## La6CrGe2S14 (space group P1), at 600 K
DFT (r2SCAN) results
cubic anharmonic force as a percentage of the harmonic force at classical thermal displacements: 25
four-phonon percentage of the total scattering rate of heat-carrying phonons: 18
100 × κC/(κP + κC): 32

## Zr2Hf2C3 (space group No. 12)
DFT (r2SCAN) results
phonon energy at 50% accumulation of the 77 K electrical resistivity: 18 meV